Computed values

crystal, space group, theory, "theoretical direct gap Eg,dir [eV]"
ordered BaS₀.₂₅Se₀.₇₅, #65, B1WC, 2.912
CaMgTe₂, #166, r2SCAN, 3.069